Computed values

| Crystal | System | Method | Remark | Result |
|---|---|---|---|---|
| AlH2(N(CH3)3) adsorbed on Al-terminated NiAl(100) | - | rev-vdW-DF2 | - | shortest bond from adsorbate Al to surface Al 2.60 Å; shortest bond from adsorbate H to surface Al 1.72 Å; Al-N bond length within the adsorbate 2.08 Å; longest C-N bond length within the adsorbate 1.49 Å; longest Al-H bond length within the adsorbate 1.82 Å |
| Al(CH3)2Cl on Al/Co-terminated CoAl(110) at an initial Al adatom coverage of 14.3 × 10¹⁴ cm⁻² | surface cell area 0.91 nm² | rev-vdW-DF2 | it may split as it lands | shortest bond from adsorbate Al to surface Al 2.65 Å; shortest bond from adsorbate C to surface Al 2.15 Å; shortest bond from adsorbate Cl to surface Al 2.39 Å; longest Al-C bond length within the adsorbate 2.20 Å; Al-Cl bond length within the adsorbate 2.35 Å |
| Al(Me-amd)I2 on the Al-terminated Ni2Al3(10-11) surface | Me-amd: N,N'-dimethylacetamidinate | rev-vdW-DF2 | an adsorbate has partly split; some starts fell apart, so it may be short-lived | shortest bond from adsorbate Al to surface Al 2.48 Å; shortest bond from adsorbate N to surface Al 2.03 Å; shortest bond from adsorbate C to surface Al 2.09 Å; shortest bond from adsorbate I to surface Al 2.77 Å; Al-N bond length within the adsorbate 1.97 Å; longest C-N bond length within the adsorbate 1.54 Å |
| Al(N(CH3)2)(CH3) adsorbed on Al-terminated Al3Ti(110) precovered with 8.6 C per nm² | surface cell area 1.4 nm² | rev-vdW-DF2 | the surface itself rearranges; the layer rearranges into a lower form than its reference; the layer has a lower arrangement that the search missed; may include a further rebuilding of the surface | shortest bond from adsorbate Al to surface Al 2.66 Å; shortest bond from adsorbate Al to surface Ti 3.21 Å; shortest bond from adsorbate N to surface Al 1.94 Å; Al-C bond length within the adsorbate 1.99 Å; Al-N bond length within the adsorbate 1.99 Å; longest C-N bond length within the adsorbate 1.48 Å |